DFT results

According to r2SCAN, RuPt₂ [P6₃/mmc] has a mass per unit volume of 18.48 g/cm³, a ΔE vs. competing phases of 70 meV atom⁻¹, an atomization energy per atom of 5.84 eV/atom and a density of states at the Fermi level of 1.28 per eV per atom.